Computed values

DD-r2SCANH run on Li₂InBr₃ (P4̄m2), P = 4 GPa finished: calculated band gap = 4.4 eV
DD-RSH-CAM run on B1 zinc monoxide, uniaxial strain ε = +1.5% along [001] finished: calculated band gap = 3.6 eV; vs lab value: unstrained ZnO (wurtzite, P63mc): band gap = 3.2 eV
DFT-HSE06 run on MgBeSe₂ (P4̄m2) finished: calculated band gap = 3.7 eV
DFT-HSE06 run on Sr₂As₂O₂Te₃ (C2/m) finished: calculated band gap = 0.8 eV
OFR2 run on cubic perovskite BaNbO3 (Pm-3m) finished: calculated band gap = 0.0 eV
DFT-HSE06 run on TaZrSi (Fmmm) finished: calculated band gap = 0.0 eV
vdW-DF-cx run on dimanganese nitride (Mn₂N) (P6₃/mmc), +2.4% biaxial strain parallel to (0001) finished: calculated band gap = 0.0 eV
DFT-PBEsol run on NiSn₂ (I4/mcm) finished: calculated band gap = 0.0 eV